{"compound": "Sr2BeAs2", "space_group": "Cmc2_1", "method": "DFT (PBEsol)", "formation enthalpy [eV per atom]": -0.9}
{"compound": "Ag2CdSiS3Te", "space_group": "Cm", "method": "DFT-LDA", "remark": "doubtful: it includes the strain energy of another functional's geometry", "formation enthalpy [eV per atom]": -0.4}
{"compound": "TaMo2", "space_group": "Cmcm", "method": "OFR2", "formation enthalpy [eV per atom]": -0.2}
{"compound": "Ba2NBr", "space_group": "R-3m", "method": "r2SCAN meta-GGA", "formation enthalpy [eV per atom]": -1.5}